crystal, case, method, remark, transition level above valence band of Si (+1/0) [eV]
hydrogen interstitial (H_i) in the vicinity of the Si(001)–SiO2 interface (structural model 2), "7.0 Å into the Si from interface 2, bonded to 2 Si at charge +1, bonded to 1 Si at charge -1", TASK, one site in one model; a metastable level in HSE06; the same calculation in HSE06 missed its lab check, 0.62